Relaxed structures from a DFT study of the reaction SiH3CH3* → SiH2CH3* + H* on Si-terminated CoSi2(111) precovered with 6.3 CH2CHCH2 per nm²

They can include metastable forms and reference structures, such as a clean host or a free molecule. Learned potentials proposed many of the starting structures, and made any amorphous part.

A slab (C21Co36H35Si72), relaxed in rev-vdW-DF2 with the first 54 atoms held:
164
Lattice="11.3475 0 0 -5.6737 9.8272 0 0 0 30" pbc="T T F"
Si 0 2.184 6
Si 3.783 2.184 6
Si 7.565 2.184 6
Si -1.891 5.46 6
Si 1.891 5.46 6
Si 5.674 5.46 6
Si -3.782 8.735 6
Si 0 8.735 6
Si 3.783 8.735 6
Co 1.891 1.092 6.772
Co 5.674 1.092 6.772
Co 9.456 1.092 6.772
Co 0 4.368 6.772
Co 3.783 4.368 6.772
Co 7.565 4.368 6.772
Co -1.891 7.643 6.772
Co 1.891 7.643 6.772
Co 5.674 7.643 6.772
Si 0 0 7.544
Si 3.783 0 7.544
Si 7.565 0 7.544
Si -1.891 3.276 7.544
Si 1.891 3.276 7.544
Si 5.674 3.276 7.544
Si -3.783 6.552 7.544
Si 0 6.552 7.544
Si 3.783 6.552 7.544
Si 1.891 1.092 9.088
Si 5.674 1.092 9.088
Si 9.456 1.092 9.088
Si 0 4.368 9.088
Si 3.783 4.368 9.088
Si 7.565 4.368 9.088
Si -1.891 7.643 9.088
Si 1.891 7.643 9.088
Si 5.674 7.643 9.088
Co 0 0 9.861
Co 3.783 0 9.861
Co 7.565 0 9.861
Co -1.891 3.276 9.861
Co 1.891 3.276 9.861
Co 5.674 3.276 9.861
Co -3.783 6.552 9.861
Co 0 6.552 9.861
Co 3.783 6.552 9.861
Si 0 2.184 10.633
Si 3.783 2.184 10.633
Si 7.565 2.184 10.633
Si -1.891 5.46 10.633
Si 1.891 5.46 10.633
Si 5.674 5.46 10.633
Si -3.782 8.735 10.633
Si 0 8.735 10.633
Si 3.783 8.735 10.633
Si 5.657 3.256 12.132
Si 3.8 6.538 12.134
Si 1.898 9.809 12.123
Si 1.85 3.243 12.153
Si -1.883 3.303 12.168
Si -3.745 6.537 12.167
Si -0.049 6.501 12.17
Si -5.649 9.804 12.171
Si -1.941 9.775 12.153
Co 1.879 5.43 12.901
Co -0.035 8.7 12.878
Co 3.715 2.132 12.982
Co 7.524 2.149 12.992
Co 5.663 5.425 13.01
Co 3.758 8.705 13.007
Co -0.035 2.195 13.077
Co -1.892 5.478 13.201
Co -3.742 8.662 13.178
Si 5.633 1.044 13.46
Si 9.433 1.067 13.522
Si 3.757 4.346 13.508
Si 1.851 7.616 13.472
Si 1.849 1.057 13.6
Si 7.554 4.332 13.557
Si 5.654 7.619 13.558
Si 0.057 4.411 13.72
Si -1.775 7.685 13.843
Si 4.432 2.533 15.189
Si 2.46 5.744 15.212
Si 0.362 8.975 15.161
Si 8.164 2.458 15.273
Si 6.277 5.764 15.306
Si 4.353 9.044 15.32
Si 0.635 2.557 15.358
Si -1.327 5.772 15.493
Si -3.171 9.033 15.491
Co 6.299 1.355 15.552
Co 10.107 1.421 15.609
Co 4.393 4.707 15.641
Co 2.395 8.005 15.59
Co 2.555 1.44 15.676
Co 8.162 4.632 15.69
Co 6.259 7.954 15.675
Co 0.614 4.742 16.073
Co -1.356 7.933 16.395
Si 0.663 6.937 16.514
Si 8.136 0.318 16.619
Si 4.448 0.499 16.619
Si 2.607 3.584 16.63
Si 6.265 3.552 16.613
Si 4.317 6.876 16.611
Si 0.6 0.362 16.674
Si -1.358 3.515 16.667
Si -3.348 6.757 16.787
C 0.645 4.313 18.152
C -0.331 7.613 18.255
C -1.466 8.527 18.348
H 6.735 2.099 18.427
C -0.563 3.421 18.404
C 2.018 3.716 18.438
H 6.575 5.771 18.418
H 2.81 6.298 18.358
C 3.676 6.983 18.449
H 9.573 0.039 18.505
C 4.432 0.17 18.489
C 8.6 0.558 18.506
H -0.25 2.377 18.505
C 6.367 3.135 18.498
H 3.254 7.989 18.525
H 8.837 1.631 18.598
C 7.438 6.436 18.604
H 0.612 8.092 18.563
H 5.751 8.832 18.59
H -3.911 9.332 18.61
C -4.939 9.72 18.576
H 0.531 5.268 18.67
H -0.521 6.674 18.783
H 1.967 2.742 18.947
H 4.238 2.737 18.866
H -2.329 8.124 18.878
H 5.369 0.429 19.002
H 3.596 0.682 18.978
H 7.168 3.713 18.979
H 2.654 4.384 19.035
H 7.023 7.341 19.062
H -2.495 4.861 19.157
C 5.145 3.116 19.341
H -1.126 3.678 19.313
C -2.96 5.774 19.531
C 7.821 0.115 19.698
H 4.851 5.633 19.722
C 4.444 6.643 19.674
C 0.471 0.674 19.818
H 1.877 8.882 19.757
H -0.563 0.981 20.001
C 5.086 3.476 20.628
H 2.42 0.639 20.691
C 7.506 0.89 20.744
C 4.623 7.453 20.725
C 1.373 0.943 20.773
H 7.769 1.95 20.773
C -2.639 6.205 20.758
H 4.223 8.469 20.76
H 4.154 3.41 21.194
H 5.961 3.871 21.154
H -3.077 7.117 21.177
H -1.925 5.665 21.383
H 6.967 0.491 21.605
H 5.187 7.119 21.599
H 1.088 1.476 21.681
